{"formula": "a-InGaZnO4 at a low density of 4.75 g/cm³", "case": "O atom (bonded to 1 In, 2 Ga and 1 Zn at 1.84 to 2.35 Å), defect-free quenched configuration #6", "xc": "r²SCAN with semicore states", "remark": "such values missed their lab check; a learned potential made the glass", "C_Q (e²qQ/h) of ¹⁷O [MHz]": -3.55}
{"formula": "the gas-phase reaction SiMe3Cl → SiMe2Cl + Me", "xc": "PBE0-D3(BJ)", "bond dissociation enthalpy at 298 K [kJ/mol]": 375.2, "ΔS_rxn at 298 K and 1 bar [J/(mol K)]": 173}
{"formula": "3C-carborundum", "sg": "F-43m, no. 216", "case": "Co(Si) defect, ground-state configuration in each charge state", "xc": "HSE06", "remark": "not checked against measurements", "(+1/0) level relative to the valence band maximum [eV]": 0.98, "pressure coefficient of the (+1/0) transition level relative to the valence band maximum [meV/GPa]": 12, "pressure coefficient of the (+1/0) transition level relative to the conduction band, as depth below the CBM [meV/GPa]": -14}
{"formula": "a-Si3N4 with 4.3 NH2/nm² and 4.3 NH/nm²", "case": "F atom (bonded to Hf; accepting an H bond from N; F-Hf 1.95 Å) of intact adsorbed HfF4, adsorbate coverage of 0.86 per nm²", "xc": "r²SCAN ΔSCF on r²SCAN+rVV10 geometries", "remark": "its lab check passed, but had no case like this; one small patch, and a learned potential made the glass; the surface is metastable, as it has a lower form", "F 1s XPS binding energy referred to the vacuum level of the surface before adsorption and calibrated to a single measured peak [eV]": 689.03}